Task: estimate the r²SCAN result for sulfur substituting for nitrogen (S_{N}) (next to 3 Al and 3 Nb) in Nb2AlN3 (space group C2/m, monoclinic) (1-in-18 replacement).
Answer: D(E) averaged from about 0.4 eV below to about 0.4 eV above EF 0.291 states/eV per atom

Task: estimate the GGA-PBEsol result for mercury substituting for aluminum (Hg_{Al}) (site 1 of 6) in Pt3NiAl6 (space group P3m1, trigonal) (dopant: Hg, 16.7%).
Answer: D(E) averaged from about 0.4 eV below to about 0.4 eV above EF 0.289 states/eV per atom

Task: estimate the r²SCAN result for the neutral antimony vacancy (V_{Sb}) (site 2 of 3) in La2MnSb4 (space group P-4m2, tetragonal) (28-atom supercell).
Answer: D(E) averaged from about 0.4 eV below to about 0.4 eV above EF 0.382 states/eV per atom, spin polarization near the Fermi level -2.62 %, net magnetic moment of the simulation cell (spin only) 0.146 μB and largest single-site spin moment (m_max) 4.038 μB

Task: estimate the WC result for Pt substituting for Ru in RuCuGa4 (space group Pmmm) (1 in 4).
Answer: D(E) averaged from about 0.4 eV below to about 0.4 eV above EF 0.343 states/eV per atom

Task: estimate the r²SCAN result for the neutral carbon vacancy (V_{C}) (site 2 of 3) in Nb2Si3C5 (space group Cm, monoclinic) (30-atom supercell).
Answer: D(E) averaged from about 0.4 eV below to about 0.4 eV above EF 0.380 states/eV per atom

Task: estimate the GGA-PBE result for Ag substituting for Ca in CaZn2Sb2 (space group P-3m1) (1 in 6).
Answer: D(E) averaged from about 0.4 eV below to about 0.4 eV above EF 0.137 states/eV per atom

Q: What does WC give for NbW3 (space group Fm-3m, cubic)?
A: The D(E) averaged from about 0.4 eV below to about 0.4 eV above EF is 0.413 states/eV per atom.

Task: estimate the GGA-PBE result for zirconium substituting for niobium (Zr_{Nb}) in TaNbW2 (space group P2/m, monoclinic) (dopant: Zr, 25%).
Answer: D(E) averaged from about 0.4 eV below to about 0.4 eV above EF 0.801 states/eV per atom

Task: estimate the LDA result for the neutral hafnium vacancy (V_{Hf}) in Ti2HfCN2 (space group P3m1, trigonal) (24-atom supercell).
Answer: D(E) averaged from about 0.4 eV below to about 0.4 eV above EF 0.272 states/eV per atom

Task: estimate the r²SCAN result for a neutral iron-on-nickel antisite (Fe_{Ni}) in NiFe (space group R-3m, rhombohedral) (32-atom supercell).
Answer: D(E) averaged from about 0.4 eV below to about 0.4 eV above EF 0.866 states/eV per atom, spin polarization near the Fermi level -70.01 %, net magnetic moment of the simulation cell (spin only) 58.72 μB and largest single-site spin moment (m_max) 2.916 μB

Q: What does r²SCAN give for WMoSi4 (space group Cmme, orthorhombic)?
A: The D(E) averaged from about 0.4 eV below to about 0.4 eV above EF is 0.090 states/eV per atom.

Task: estimate the PBE+U result for neutral oxygen at an interstitial site (O_{i}) in anti-rutile dititanium nitride (24-atom supercell).
Answer: D(E) averaged from about 0.4 eV below to about 0.4 eV above EF 0.443 states/eV per atom

Task: estimate the optB88-vdW result for TaWMoP3 (space group P3m1, trigonal).
Answer: D(E) averaged from about 0.4 eV below to about 0.4 eV above EF 0.408 states/eV per atom

Q: What does AM05 give for Ru2CoNi3Al6 (space group Cmmm)?
A: The D(E) averaged from about 0.4 eV below to about 0.4 eV above EF is 0.427 states/eV per atom.

Task: estimate the GGA-PBEsol result for neutral oxygen at an interstitial site (O_{i}) in HfTiB2 (space group P21/m, monoclinic) (32-atom supercell).
Answer: D(E) averaged from about 0.4 eV below to about 0.4 eV above EF 0.469 states/eV per atom

Q: What does WC give for TiVO4 (space group Pnc2)?
A: The D(E) averaged from about 0.4 eV below to about 0.4 eV above EF is 0.411 states/eV per atom, the spin polarization near the Fermi level is 96.25 % and the largest single-site spin moment (m_max) is 0.938 μB.

Q: What does GGA-PBEsol give for phosphorus substituting for nitrogen (P_{N}) in Ti2Mo2CN (space group I-4m2, tetragonal) (1-in-5 replacement)?
A: The D(E) averaged from about 0.4 eV below to about 0.4 eV above EF is 0.682 states/eV per atom.

Task: estimate the GGA-PBE result for SrCa3 (space group Pm-3m, cubic).
Answer: D(E) averaged from about 0.4 eV below to about 0.4 eV above EF 1.211 states/eV per atom, Voigt–Reuss–Hill shear modulus 7.67 GPa, polycrystalline Young's modulus (Hill) 19.76 GPa, mixing enthalpy (reference states: Sr and Ca, both in space group Fm-3m) 14.22 meV/atom, Poisson's ratio νH in the Hill approximation 0.287 and longitudinal acoustic velocity (polycrystalline average) 3.669 km s⁻¹

Task: estimate the GGA-PBE result for Sn2Si3GeC4 (space group P3m1, trigonal).
Answer: D(E) averaged from about 0.4 eV below to about 0.4 eV above EF 0.181 states/eV per atom

Task: estimate the LDA result for the neutral tin vacancy (V_{Sn}) in TaSnSe4 (space group P2/m, monoclinic) (24-atom supercell).
Answer: D(E) averaged from about 0.4 eV below to about 0.4 eV above EF 0.399 states/eV per atom

Q: What does AM05 give for zinc substituting for aluminum (Zn_{Al}) in β-AlNi (1-in-16 replacement)?
A: The D(E) averaged from about 0.4 eV below to about 0.4 eV above EF is 0.452 states/eV per atom.

Task: estimate the GGA-PBEsol result for B2 CoFe (remark: doubtful).
Answer: D(E) averaged from about 0.4 eV below to about 0.4 eV above EF 0.742 states/eV per atom and spin polarization near the Fermi level -56.12 %

Task: estimate the GGA-PBEsol result for CaIn2 (space group Cmcm, orthorhombic) (at a (10-10) biaxial strain of +1%).
Answer: D(E) averaged from about 0.4 eV below to about 0.4 eV above EF 0.188 states/eV per atom

Q: What does GGA-PBEsol give for AgCu4Al5 (space group C2/m, monoclinic)?
A: The D(E) averaged from about 0.4 eV below to about 0.4 eV above EF is 0.209 states/eV per atom.

Q: What does PW91 give for neutral hydrogen at an interstitial site (H_{i}) in gold (27-atom supercell) (remark: doubtful)?
A: The D(E) averaged from about 0.4 eV below to about 0.4 eV above EF is 0.277 states/eV per atom.

Q: What does LDA give for Hg2STe (space group R3m)?
A: The D(E) averaged from about 0.4 eV below to about 0.4 eV above EF is 0.110 states/eV per atom.

Task: estimate the PBE+D3(BJ) result for Sn2S3Te (space group P3m1, trigonal).
Answer: D(E) averaged from about 0.4 eV below to about 0.4 eV above EF 0.261 states/eV per atom

Task: estimate the revTPSS result for Li2AgIn (space group F-43m).
Answer: D(E) averaged from about 0.4 eV below to about 0.4 eV above EF 0.334 states/eV per atom

Task: estimate the GGA-PBE result for a neutral titanium-on-hafnium antisite (Ti_{Hf}) in HfTi2N3 (space group I4/mmm, tetragonal) (30-atom supercell).
Answer: D(E) averaged from about 0.4 eV below to about 0.4 eV above EF 0.413 states/eV per atom

Q: What does r²SCAN give for neutral oxygen at an interstitial site (O_{i}) in ZrTiSi4 (space group P2/c, monoclinic) (36-atom supercell)?
A: The D(E) averaged from about 0.4 eV below to about 0.4 eV above EF is 0.306 states/eV per atom.

Task: estimate the revTPSS result for rock-salt hafnium nitride (space group Fm-3m, cubic).
Answer: D(E) averaged from about 0.4 eV below to about 0.4 eV above EF 0.305 states/eV per atom

Task: estimate the GGA-PBE result for the neutral hafnium vacancy (V_{Hf}) in Hf2Ge (space group I4/mcm, tetragonal) (24-atom supercell).
Answer: D(E) averaged from about 0.4 eV below to about 0.4 eV above EF 0.674 states/eV per atom